First-principles data

Compound & System & Theory & Remark & Log10 of the uptake rate on Cu(111) over that on ZrO2 (150 °C) & Log10 of the uptake rate on Cu(111) over that on ZrO2 (250 °C) \\
\hline
pristine Cu(111) against hydroxylated m-ZrO$_{2}$(-111) carrying 4.5 μ-OH per nm² & initial uptake of tetrakis(dimethylamido)zirconium after the inhibitor bis(dimethylamino)dimethylsilane (100 Pa; a layer with a one-molecule gap in each cell wherever it stays), under 10 Pa of precursor & transition-state theory on optB88-vdW//r2SCAN+rVV10 (no better than guessing on published processes) & r2SCAN+rVV10 missed its lab check on sticking probabilities; first steps on ideal surfaces, not a film's selectivity; this approach missed its lab check on selectivity; uptake on Cu(111) may be too high & 0.0 & -0.1 \\